{"compound": "unpassivated (010) face of β-Ga2O3", "system": "ordered monolayer of the amine C6H7N (R-NH2 → RNH2*, R = phenyl)", "method": "optB88-vdW on rev-vdW-DF2 geometries", "remark": "this kind of calculation missed its lab check", "packing density with the lowest energy per molecule (out of 1.46, 2.91 and 4.37) [molecules/nm²]": 1.46}
{"compound": "bare Rh(111) surface", "system": "ordered monolayer of the alkyne C10H18 (R-C≡CH → RCC* + ½ H2, R = octyl)", "method": "r2SCAN+rVV10 on rev-vdW-DF2 geometries", "remark": "this kind of calculation missed its lab check", "packing density with the lowest energy per molecule (out of 4.02, 4.6 and 5.36) [molecules/nm²]": 4.02}
{"compound": "pristine m-ZrO2(-111)", "system": "ordered monolayer of the carboxylic acid C7HF5O2 (R-COOH → RCOO* + H*, R = pentafluorophenyl, H* on a surface anion)", "method": "rev-vdW-DF2", "remark": "this kind of calculation missed its lab check", "packing density with the lowest energy per molecule (out of 2.25 and 3.38) [molecules/nm²]": 2.25}
{"compound": "rutile SnO2, clean (110) surface", "system": "ordered monolayer of the phosphonic acid C12H24F3O3P (R-PO(OH)2 → RPO3H* + H*, R = 12,12,12-trifluorododecyl, H* on a surface anion)", "method": "rev-vdW-DF2", "remark": "this kind of calculation missed its lab check; sensitive to the slab's thickness; at one density or more, not every molecule is bonded to the surface; at one density or more, a proton has passed between the heads, so the equation gives their average form; at one density or more, protons moved, so the layer isn't quite the equation's product", "packing density with the lowest energy per molecule (out of 2.33, 3.11 and 4.66) [molecules/nm²]": 2.33}
{"compound": "pristine RuAl(110)", "system": "ordered monolayer of the thiol C8H18S (R-SH → RS* + ½ H2, R = octyl)", "method": "r2SCAN+rVV10 on rev-vdW-DF2 geometries", "remark": "this kind of calculation missed its lab check; r2SCAN+rVV10's magnetism here may be an artefact", "packing density with the lowest energy per molecule (out of 3.19, 3.99 and 5.32) [molecules/nm²]": 3.99}
{"compound": "bare Al(111) surface", "system": "ordered monolayer of the thiol C2H6S (R-SH → RS* + ½ H2, R = ethyl)", "method": "r2SCAN+rVV10 on rev-vdW-DF2 geometries", "remark": "this kind of calculation missed its lab check", "packing density with the lowest energy per molecule (out of 3.63, 4.15 and 4.84) [molecules/nm²]": 3.63}
{"compound": "bare Ta(110) surface", "system": "ordered monolayer of the sulfonic acid C8H18O3S (R-SO3H → RSO3* + ½ H2, R = octyl)", "method": "r2SCAN+rVV10 on rev-vdW-DF2 geometries", "remark": "this kind of calculation missed its lab check", "packing density with the lowest energy per molecule (out of 3.72, 4.35 and 5.21) [molecules/nm²]": 3.72}
{"compound": "uncoated wurtzite-phase ZnO (10-10)", "system": "ordered monolayer of the phosphonic acid C11H25O4P (R-PO(OH)2 → RPO3H* + H*, R = 11-hydroxyundecyl, H* on a surface anion)", "method": "r2SCAN+rVV10 on rev-vdW-DF2 geometries", "remark": "this kind of calculation missed its lab check; at one density or more, a proton has passed between the heads, so the equation gives their average form; at one density or more, protons moved, so the layer isn't quite the equation's product", "packing density with the lowest energy per molecule (out of 2.39, 2.98 and 3.98) [molecules/nm²]": 2.39}
{"compound": "bare RuO2(110)", "system": "ordered monolayer of the sulfonic acid C6H6O3S (R-SO3H → RSO3* + H*, R = phenyl, H* on a surface anion)", "method": "optB88-vdW on rev-vdW-DF2 geometries", "remark": "this kind of calculation missed its lab check; r2SCAN+rVV10's magnetism here may be an artefact; at one density or more, not every molecule is bonded to the surface; at one density or more, without spin, though the layer may be magnetic", "packing density with the lowest energy per molecule (out of 2.55, 3.4 and 5.1) [molecules/nm²]": 2.55}
{"compound": "bare Ni(111) surface", "system": "ordered monolayer of the thiol C11H22S (R-SH → RS* + ½ H2, R = undec-10-enyl)", "method": "BEEF-vdW on rev-vdW-DF2 geometries", "remark": "this kind of calculation missed its lab check", "packing density with the lowest energy per molecule (out of 3.85, 4.81 and 5.5) [molecules/nm²]": 5.50}
{"compound": "bare TiN(100)", "system": "ordered monolayer of the thiol C11H25NS (R-SH → RS* + ½ H2, R = 11-aminoundecyl)", "method": "rev-vdW-DF2", "remark": "this kind of calculation missed its lab check", "packing density with the lowest energy per molecule (out of 3.2, 3.74 and 4.48) [molecules/nm²]": 4.48}
{"compound": "pristine Cu2O(111)", "system": "ordered monolayer of the carboxylic acid C12H25NO2 (R-COOH → RCOO* + H*, R = 11-aminoundecyl, H* on a surface anion)", "method": "r2SCAN+rVV10 on rev-vdW-DF2 geometries", "remark": "this kind of calculation missed its lab check; a non-stoichiometric surface may be more stable; at one density or more, not every molecule is bonded to the surface; at one density or more, protons moved, so the layer isn't quite the equation's product; at one density or more, includes a rearrangement of the surface", "packing density with the lowest energy per molecule (out of 3.23 and 4.84) [molecules/nm²]": 3.23}
{"compound": "pristine NiAl(110)", "system": "ordered monolayer of the amine C4H11N (R-NH2 → RNH2*, R = butyl)", "method": "BEEF-vdW on rev-vdW-DF2 geometries", "remark": "this kind of calculation missed its lab check", "packing density with the lowest energy per molecule (out of 3.46 and 4.33) [molecules/nm²]": 3.46}
{"compound": "pristine m-HfO2(001)", "system": "ordered monolayer of the thiol C6H5F9S (R-SH → RS* + H*, R = 1H,1H,2H,2H-perfluorohexyl, H* on a surface anion)", "method": "r2SCAN+rVV10 on rev-vdW-DF2 geometries", "remark": "this kind of calculation missed its lab check; at one density or more, includes a rearrangement of the surface", "packing density with the lowest energy per molecule (out of 1.9, 2.53 and 3.79) [molecules/nm²]": 1.90}
{"compound": "bare Ru(0001)", "system": "ordered monolayer of the alcohol C10H5F17O (R-OH → RO* + ½ H2, R = 1H,1H,2H,2H-perfluorodecyl)", "method": "optB88-vdW on rev-vdW-DF2 geometries", "remark": "this kind of calculation missed its lab check", "packing density with the lowest energy per molecule (out of 2.27, 2.65 and 3.17) [molecules/nm²]": 2.65}
{"compound": "pristine (0001) surface of hexagonal La2O3", "system": "ordered monolayer of the alcohol C10H5F17O (R-OH → RO* + H*, R = 1H,1H,2H,2H-perfluorodecyl, H* on a surface anion)", "method": "BEEF-vdW on rev-vdW-DF2 geometries", "remark": "this kind of calculation missed its lab check; at one density or more, includes a rearrangement of the surface", "packing density with the lowest energy per molecule (out of 2.49, 2.99 and 3.74) [molecules/nm²]": 3.74}